- monoclinic Rb$_2$Pb$_3$Te$_5$ (space group #12), on the lattice of Rb2Ge3Te5: HSE06 computed band gap E$_g$ 0.41 eV